Calculated properties

Q: What does r2SCAN give for Al₃YO₆ (Cmcm)?
A: The net moment is 0.00 μB/atom.

Q: What does r2SCAN+rVV10 give for Ti₂LiTe₄ (P-3m1) (remark: the magnetic order is undecided)?
A: The net moment is 0.15 μB/atom.

Task: estimate the r2SCAN result for Ti₂Hf₃GeO₁₂ (I4₁/a) (remark: without LO-TO splitting).
Answer: top optical phonon 789 cm-1

Q: What does r2SCAN give for BeMg₂B₃CN (P3m1)?
A: The volume is 8.2 Å³/atom.

Q: What does r2SCAN+U give for Au₂FeCoO₄ (R-3m)?
A: The bulk modulus is 172 GPa.

Q: What does r2SCAN+rVV10 give for LiAgGaAlO4 (Pc)?
A: The bulk modulus is 100 GPa.

Task: estimate the r2SCAN+rVV10 result for the (110) surface of antimony(III) oxide fluoride (P2₁/c).
Answer: surface energy 0.27 J/m2

Task: estimate the r2SCAN result for the (001) surface of Cu6Zn6Al (I4/mmm).
Answer: surface energy 1.19 J/m2

Q: What does r2SCAN give for AgCuSiTe3 (Cc)?
A: The density is 5.74 g/cm³, the energy above competing phases is 21 meV/atom and the cohesive energy is 3.14 eV/atom.

Task: estimate the r2SCAN+rVV10 result for the (130) surface of Sb₂TeSe₂ (Pnma).
Answer: surface energy 0.23 J/m2

Q: What does r2SCAN's bands fitted to HSE06's (with spin-orbit coupling) give for alpha-stannous sulfide (Pnma) (temperature: 600, bands: hse06, doping: 19)?
A: The band gap of the bands used, in HSE06 with spin-orbit coupling, negative for an overlap is 1.16 eV.

Q: What does r2SCAN give for Hf2CrC3 (P63/mmc)?
A: The net moment is 0.00 μB/atom.

Task: estimate the ensemble Monte Carlo (on r2SCAN's valleys corrected by HSE06) result for Hg2Zn3Se5 (Imm2).
Answer: fall of the electrons' velocity between the field of its maximum and twice that field 32 %, maximum drift velocity of electrons 1.78 10⁷ cm/s, field at which electrons reach 90% of their maximum velocity 13 kV/cm, electron mobility along the field by Monte Carlo 1300 cm²/(V s), field at the electrons' peak velocity 18 kV/cm and mean velocity of electrons over their first 50 nm at 100 kV/cm 4.26 10⁷ cm/s

Q: What does r2SCAN give for NbTi₄CN₄ (R3m)?
A: The net moment is 0.00 μB/atom.

Q: What does Boltzmann equation in PET-MAD, on a structure that the potential relaxed and DFT didn't give for Bi₂Y₅O₆F₉ (Pc) (temperature: 300)?
A: The share of the lattice thermal conductivity that is tunnelling between modes at 300 K by the Boltzmann equation in a learned potential is 51.00 %, the share of the heat-carrying phonons' scattering that is by four-phonon collisions at 300 K by the Boltzmann equation in a learned potential is 7.0 %, the free path beyond which half of the heat is carried at 300 K by the Boltzmann equation in a learned potential is 7.5 nm, the lattice thermal conductivity along a at 300 K by the Boltzmann equation in a learned potential is 1.24 W/(m K), the lattice thermal conductivity along b at 300 K by the Boltzmann equation in a learned potential is 1.14 W/(m K) and the lattice thermal conductivity along c at 300 K by the Boltzmann equation in a learned potential is 1.81 W/(m K).

Q: What does an optimally tuned hybrid (PBE-based) give for bismuth disulfide (C2/m)?
A: The tuned share of exact exchange at short range is 21.1 % and the spread of the Wannier function that it's tuned on is 3.20 Å².

Q: What does HSE06 give for chalcopyrite MgSnAs2 (I-42d)?
A: The volume is 27.7 Å³/atom.

Task: estimate the r2SCAN result for Hf₅Mg₃N₈ (R-3m).
Answer: net moment 0.00 μB/atom

Q: What does PBEsol give for Rb2Au5In8 (P-3m1)?
A: The phonon-limited resistivity at 300 K along the best direction, with spin-orbit coupling is 21.37 μΩ cm, the ratio of the highest to the lowest resistivity by direction, with spin-orbit coupling is 51.99, the phonon-limited resistivity at 77 K by Ziman's formula, with spin-orbit coupling is 6.93 μΩ cm, the rise of the phonon-limited resistivity with temperature at 300 K, with spin-orbit coupling is 0.342 % per K, the Drude lifetime of the electrons at 300 K, with spin-orbit coupling is 12.0 fs and the plasma energy in PBEsol, with spin-orbit coupling is 3.58 eV.

Task: estimate the HSE06 result for RbBa2Al5Si3O16 (P1).
Answer: theoretical band gap 6.12 eV

Task: estimate the r2SCAN+rVV10 result for Cs₂GeCl₂F₂ (Pnma).
Answer: bulk modulus 18 GPa

Task: estimate the HSE06 result for GaN3 (C2/c).
Answer: net moment 0.00 μB/atom

Q: What does PBEsol give for Nb5TcNi2B6 (Cm)?
A: The shear modulus is 190 GPa and the Young's modulus is 466 GPa.

Task: estimate the r2SCAN+rVV10 result for the (001) surface of PdNa₂H₂ (I4/mmm).
Answer: work function 1.73 eV